DFT results

Y2PdAg intermetallic (P4/mmm), neutral interstitial Y, 32 atoms per supercell | DFT (PBEsol) | electronic density of states near the Fermi level (within about 0.4 eV): 0.733 states/eV per atom
Hf6FeSn2 intermetallic (P-62m) | DFT (PBEsol) | electronic density of states near the Fermi level (within about 0.4 eV): 0.883 states/eV per atom
YCuBC (P4/nmm) | SevenNet-0 (machine-learned potential) | C44: 49.80 GPa | VRH Poisson's ratio: 0.299 | longitudinal wave velocity of the polycrystalline aggregate: 5.953 km/s | polycrystalline shear wave velocity: 3.188 km/s | θD^el: 454.4 K
indium gallium aluminum phosphide In2GaAl3P6 (Pm), neutral Al-site vacancy (site 1 of 3), 24 atoms per supercell | r²SCAN+rVV10 (remark: doubtful: the moment doesn't fit the electron count, so bands are partly filled on this k-mesh) | net magnetic moment of the simulation cell (spin only): 0.778 μ_B | maximum local spin moment: 0.400 μ_B
(100) LaRhNP surface (P4/nmm), 5.8 Å thick film | DFT (r2SCAN) | E_surf: 1.48 J/m^2
calcium palladium antimonide CaPd2Sb (Pnma), Ba on the Ca site, 1 of 8 replaced | DFT (r2SCAN) | length of lattice vector a: 7.697 angstrom | b lattice parameter: 7.177 angstrom | lattice parameter c: 6.213 angstrom | mean distance between the dopant and its 11 nearest neighbours: 3.375 angstrom | atomic volume change ΔΩ/Ω0: 1.889 %
Mg2Rh intermetallic (I4/mmm), neutral Mg-site vacancy, Mg-rich environment, 27 atoms per supercell | SG4 (remark: doubtful) | ΔEf: 2.42 eV
V2CrS6 (C2/m), sheet, 2 layers | r²SCAN+D3(BJ) (remark: doubtful: the cells may differ in a second way, such as a distortion that only some of them made, so their differences needn't come from the stated change) | magnetization M: 0.45 Bohr magnetons per atom